With r²SCAN, we obtain for the CsCeF5(010) surface (space group No. 14) (outermost layer 2 Cs, subsurface 4 F, from the bulk band edges) an electron affinity of 4.18 eV. Calculations on the Cs3AlAs2(10-1) surface (space group No. 14) (outermost layer Cs, subsurface Cs and 2 Cs, from the bulk band edges) with HSE yield an electron affinity of 0.57 eV. Calculations on the tetragonal magnesium cobalt hydride(201) surface (outermost layer 2 H (out of CoH4), subsurface a half layer of Mg, CoH2 (out of CoH4) and Mg2H2, from the bulk band edges) with r²SCAN yield an electron affinity of 3.17 eV. With r²SCAN, we obtain for the (001) surface of Mg2V2O7 (space group C2/c) (ending in Mg over O, from the bulk band edges) an electron affinity of 4.35 eV. Calculations on the CdGaSbS(01-18) surface (space group No. 160) (outermost layer CdS, subsurface GaSb, from the bulk band edges) with HSE yield an electron affinity of 4.25 eV. Calculations on the MgAlF5(010) surface (space group No. 71) (outermost layer F, subsurface MgAlF3, from the bulk band edges) with HSE yield an electron affinity of 1.71 eV. With r2SCAN+rVV10, we obtain for the GaAl3Sb4(110) surface (space group No. 215) (outermost layer Al2Sb2, subsurface GaAlSb2, from the bulk band edges) an electron affinity of 4.20 eV. With r2SCAN+U, we obtain for the rhombohedral lanthanum nickel manganite(11-20) surface (outermost layer O, subsurface O and O, from the bulk band edges) an electron affinity of 4.22 eV. With HSE, we obtain for the magnesium sesquicarbide(20-1) surface (space group No. 12) (outermost layer C, subsurface Mg, C and Mg, from the bulk band edges) an electron affinity of 2.07 eV. With HSE, we obtain for the K2V3O8 fresnoite(100) surface (outermost layer O, subsurface K, from the bulk band edges) an electron affinity of 3.27 eV. Calculations on the InPSe2S2(10-1) surface (space group No. 5) (outermost layer a half layer of Se, subsurface S, from the bulk band edges) with r2SCAN+rVV10 yield an electron affinity of 4.23 eV. Calculations on the double perovskite strontium yttrium ruthenate(10-1) surface (outermost layer O, subsurface O and O, from the bulk band edges) with HSE yield an electron affinity of 3.93 eV. With r2SCAN+U, we obtain for the Sr3NiPtO6(10-11) surface (space group No. 167) (outermost layer O, subsurface SrNi, from the bulk band edges) an electron affinity of 1.36 eV. With HSE, we obtain for the (101) surface of NaNdO2 (space group I41/amd) (ending in Na over O, from the bulk band edges) (remark: 4f levels left out) an electron affinity of 0.52 eV. With HSE, we obtain for the (111) surface of CaTi2O5 (space group Pbam) (ending in Ca over 2 O, from the bulk band edges) an electron affinity of 3.02 eV. Calculations on the CaLu2O4(001) surface (space group No. 62) (outermost layer O, subsurface O and Ca, from the bulk band edges) with r²SCAN yield an electron affinity of 1.74 eV.